Sn2Ge2Se5S3, freestanding sheet, ε_biax = +2.4% in plane; HSE06@PBE; calculated smallest valence-to-conduction band gap at the same k-point: 1.168 eV
A-lanthanum oxide, (0001) plane strained biaxially by -2%; PBE0@PBE (remark: doubtful: the step to a band edge, which was taken from another method's bands, may not hold here); calculated smallest valence-to-conduction band gap at the same k-point: 6.573 eV [measured: La2O3 (C-form, Ia-3): optical gap 5.6 eV (film, onset of strong absorption, UV absorption edge)]
6H-SiC (space group P63mc), +4.5% biaxial strain in the (0001) plane; GGA-PBEsol; calculated smallest valence-to-conduction band gap at the same k-point: 2.878 eV [measured: unstrained SiC (cubic, F-43m): smallest direct gap 6.0 eV (300 K)]
ordered In0.75Al0.25N (space group Pm), -1.5% uniaxial deformation along [010]; GGA-PBE; calculated smallest valence-to-conduction band gap at the same k-point: 0.239 eV